Computed values

Task: estimate the r2SCAN result for hexagonal TaNb₂N₃ (P-62m).
Answer: ρ 10.44 g cm⁻³, decomposition energy ΔE_d (compound minus competing phases) 10 meV atom⁻¹, E_coh per atom 7.20 eV/atom and total DOS at the Fermi energy 0.04 per eV per atom

Q: What does r2SCAN give for hexagonal ReBeCN (P6₃mc)?
A: The ρ is 10.18 g cm⁻³ and the E_coh per atom is 5.98 eV/atom.

Task: estimate the r2SCAN result for hexagonal MgCo₃B₂ (P6/mmm).
Answer: calculated VBM–CBM gap 0.00 eV

Q: What does an optimally tuned hybrid (PBE-based) give for marcasite-type RuAs2 (Pnnm)?
A: The optimally tuned short-range exact-exchange fraction is 9.5 % and the position variance ⟨r²⟩ − ⟨r⟩² of the tuning Wannier function is 4.89 Å².

Task: estimate the r2SCAN result for the (10-1) surface of Mg2TaN3 (C2/m) (remark: on (10−1), next to N and Ta).
Answer: dissociative adsorption barrier of gas-phase H₂ (r2SCAN) 0.4 eV, ΔE‡_diss(H₂*, r²SCAN) 0.46 eV, transition-state energy E_TS for dissociative adsorption of H₂ (r²SCAN) 0.40 eV and r²SCAN co-adsorption energy of adjacent H₂ fragments -0.50 eV

Q: What does r2SCAN give for monoclinic LiTi₁₆Ta₅C₁₄O₉ (Cm)?
A: The modulus of elasticity in shear is 88 GPa and the E-modulus is 219 GPa.

Q: What does r2SCAN give for a tetragonal Nb₃Ag(001) slab (P4/nmm)?
A: The WF is 3.70 eV.

Q: What does r2SCAN give for monoclinic GdCu₈Cd₃GaGe₃Te₄Se₁₂ (Pm)?
A: The heat of formation is -0.47 eV/atom.